SeSnTeTl<sub>2</sub> (P2<sub>1</sub>/m, #11), same cell size and shape as K<sub>2</sub>SnSeTe by DFT (PBEsol) → median energy of the optical transitions 2.321 eV
Au<sub>7</sub>Ge (gold germanide) (Fm-3m, #225) by PET-OMat-S (machine-learned potential) → lowest optical phonon at the zone centre (negative if imaginary) -30.48 cm⁻¹
As<sub>2</sub>Ga<sub>6</sub>InSb<sub>5</sub> (R3m, #160) by MACE-MPA-0 (machine-learned potential) → bulk modulus 49 GPa
KLiNb<sub>2</sub>S<sub>6</sub> (potassium lithium niobium sulfide) (R3, #146) by DFT (r2SCAN) → lattice constant a 6.216 Å, lattice constant c 23.24 Å, density 2.718 g/cm³, mean distance to the nearest neighbour 2.443 Å, shortest distance from K to its first shell of neighbours 3.229 Å, longest distance from K to its first shell of neighbours 3.241 Å
PdF2 (Pa-3) by DFT (r2SCAN) → density of states within about 0.4 eV of the Fermi level 0.749 states/eV per atom
AgAuGa<sub>2</sub>Se<sub>4</sub> (silver gold gallium selenide) (I-4, #82), uniaxial strain ∥ [100]: +0.75% by DFT (r2SCAN) → calculated smallest direct gap 0.204 eV
germanium diselenide (Fdd2, #43), strained +3.6% in shear between [100] and [010] by SCAN+rVV10 → calculated band gap 1.8 eV [expt.: unstrained GeSe2 (amorphous): optical gap 2.2 eV (optical absorption)]
Co4Ga (I4/m), no spin by DFT (PBEsol) → density of states within about 0.4 eV of the Fermi level 1.706 states/eV per atom, energy relative to the ferromagnetic start 62.92 meV per Co atom
SrZn<sub>2</sub>O<sub>3</sub> (strontium zinc oxide) (Immm, #71) by HSEsol → calculated smallest direct gap 3.690 eV, hole mass (harmonic mean over directions) 0.952 m_e, shear modulus (Hill average) 64.88 GPa, Young's modulus (Hill average) 168.8 GPa, Poisson's ratio (Hill average) 0.301, longitudinal speed of sound in a polycrystal 6.084 km/s
Co<sub>2</sub>MgSi (Fm-3m, #225) by WC → density of states within about 0.2 eV of the Fermi level 0.559 states/eV per atom, mean Fermi velocity 2.749 10⁵ m/s
AsPSb<sub>2</sub>Si<sub>2</sub>Zn<sub>2</sub> (P1, #1), ordering with P1 symmetry, 67% of pairs unlike by hybrid DFT (HSE06) → energy relative to the C2 order -24.65 meV/atom
MgHg<sub>4</sub>S<sub>5</sub> (magnesium mercury sulfide) (P3m1, #156), uniaxial strain ∥ [1-100]: -1% by DFT (r2SCAN) → lattice constant a 4.140 Å, lattice constant c 33.95 Å, density 6.455 g/cm³, mean distance to the nearest neighbour 2.533 Å, shortest distance from Mg to its first shell of neighbours 2.445 Å, longest distance from Mg to its first shell of neighbours 2.497 Å
barium tungstate (I4<sub>1</sub>/amd, #141) by GW (G0W0@r2SCAN) → calculated smallest direct gap 7.140 eV
W2Mo2Ni (P1) by DFT (PBEsol) (remark: doubtful: it relaxed to a cell whose proportions differ from the given one's by over 8%) → density of states within about 0.2 eV of the Fermi level 1.038 states/eV per atom
MgTaPd6 (P4/mmm) by DFT (PBEsol) → elastic constant C33 240.6 GPa, elastic constant C44 110.9 GPa, Poisson's ratio (Hill average) 0.307, longitudinal speed of sound in a polycrystal 4.983 km/s, transverse speed of sound in a polycrystal 2.632 km/s, elastic Debye temperature 355.9 K
AuAg (Pm-3m) by hybrid DFT (HSE06) → density of states within about 0.2 eV of the Fermi level 0.241 states/eV per atom, energy relative to the I41/amd structure 49.49 meV/atom
Br<sub>5</sub>Cs<sub>2</sub>HfI (I4mm, #107), ε<sub>biax</sub> = -2% in the (110) plane by sX-LDA → calculated band gap 3.2 eV
LiNa<sub>2</sub>AgO<sub>2</sub> (lithium sodium silver oxide) (I4/mmm, #139) by MACE-MPA-0 (machine-learned potential) → lowest optical phonon at the zone centre (negative if imaginary) 132.5 cm⁻¹
C16H12N8Se2 (P-1) by rVV10 (remark: doubtful) → electron effective mass 6.34 m_e
Al<sub>5</sub>As<sub>2</sub>P<sub>2</sub>Sb (C2, #5) by DFT (r2SCAN) → bulk modulus 77 GPa
NiPd<sub>5</sub>C<sub>2</sub> (nickel palladium carbide) (C2, #5) by hybrid DFT (HSE06) → calculated band gap 0.0 eV
CdNa<sub>2</sub>S<sub>3</sub>SeSi (P2, #3) by hybrid DFT (HSE06) → volume 22 Å³/atom
FeCo<sub>6</sub>Ga<sub>3</sub> intermetallic (P2<sub>1</sub>/m, #11), uniaxial strain ∥ [100]: +3%, transverse dimensions constant by DFT (PBEsol) → magnetic moment 0.9 μB/atom
Y<sub>2</sub>Ag<sub>2</sub>MgGa<sub>2</sub> intermetallic (P1, #1), atomic ordering with P1 symmetry by HSE03+SOC → density of states within about 0.4 eV of the Fermi level 0.507 states/eV per atom